* rhombohedral LiAuTa2O6 [R3]: PBE average electron effective mass 0.92 m_e
* trigonal CuGaO2 [P3m1]: r²SCAN DOS near EF (about ±0.2 eV) 0.330 states/eV per atom, mean Fermi speed 1.745 10⁵ m/s, spin polarisation in the vicinity of the Fermi level -59.93 %, maximum spin magnetic moment on a single atom 0.189 μB
* tetragonal SrCaSn2O6 [P4/mmm]: rigid-ion Morse (force field) (remark: without LO-TO splitting) highest Γ-point phonon frequency 783 cm^-1
* YSc3GaN5 [Cm]: LDA average electron effective mass 0.27 m_e
* orthorhombic HgCl2 [Cmce]: GLLB-SC calculated electronic band gap 4.72 eV; vs experiment: HgCl2 (Pnma): band gap = 4.4 eV
* NiPd3 [Pm-3m], on the lattice of Al3Ni: LAK (remark: doubtful) mean Fermi speed 2.987 10⁵ m/s
* rock-salt GaP: PBE DOS near EF (about ±0.2 eV) 0.531 states/eV per atom, mean Fermi speed 8.179 10⁵ m/s
* rock-salt CsBr [Fm-3m], -4.5% (001) biaxial strain: PBE volume per atom 46.7 A^3/atom
* tetragonal BiCoO3 [P4mm], at p = 6 GPa: PBEsol volume per atom 10.7 A^3/atom
* trigonal TiMoSSe3 [P3m1]: PBE+D3(BJ) volume per atom 19.6 A^3/atom
* CdVN2 [R-3m]: PBE magnetic moment per atom 0.25 μ_B/atom
* trigonal Pb2Bi2Se5 [P-3m1], +1% (0001) biaxial strain: LDA (VWN) calculated direct band gap 0.249 eV
* TiGe [Fm-3m]: PBE volume per atom 17.5 A^3/atom
* BaCd [Pm-3m]: RPBE (remark: without LO-TO splitting) highest Γ-point phonon frequency 73 cm^-1
* rhombohedral AlB2N3 [R32]: r²SCAN+D3(BJ) volume per atom 10.6 A^3/atom
* trigonal Ba2GeTe3 [P-3m1]: SevenNet-0 (machine-learned potential) Hill-averaged shear modulus GH 17.06 GPa, polycrystalline Young's modulus (Hill) 43.52 GPa, VRH Poisson's ratio 0.276, longitudinal wave speed cL in a polycrystal 3.202 km s⁻¹, polycrystalline shear wave velocity 1.782 km s⁻¹, θD from the mean sound velocity 176.3 K
* cubic CoNiAl [F-43m], at the lattice parameters of CoCuAl: r²SCAN magnetic moment per atom 0.70 μ_B/atom
* orthorhombic K6SiTe [Pmmm]: PBEsol DOS near EF (about ±0.2 eV) 0.504 states/eV per atom
* monoclinic Ti2V2Si3Ge [Pm], uniaxially strained by -1.2% along [100]: r²SCAN lattice parameter along the a axis 4.848 Å, cell length b 3.649 Å, c 6.384 Å, ρ 5.214 g/cc, nearest-neighbor distance averaged over all atoms 2.452 Å, shortest Ti–X distance (X in the first shell) 2.477 Å
* monoclinic ReMoO6 [P2/m]: PET-OMat-S (machine-learned potential) volume per atom 15.2 A^3/atom
* hexagonal Zr4Al3 [P6/mmm], -1.2% (0001) biaxial strain: r²SCAN DOS near EF (about ±0.2 eV) 0.477 states/eV per atom, E(ε) − E(0) 4.469 meV/atom, average in-plane stress (tensile positive) -3.040 GPa
* rhombohedral MgZnSn2O6 [R3]: PBE average electron effective mass 0.23 m_e
* tetragonal Sr2ZrSnO6 [I4/m], +1.5% (001) biaxial strain: r²SCAN lattice parameter along the a axis 5.829 Å, c 8.206 Å, ρ 5.732 g/cc, nearest-neighbor distance averaged over all atoms 2.181 Å, shortest Zr–X distance (X in the first shell) 2.065 Å, largest Zr–ligand distance in the first coordination shell 2.108 Å
* WMoS4, 2D sheet: HSE06 calculated electronic band gap 2.24 eV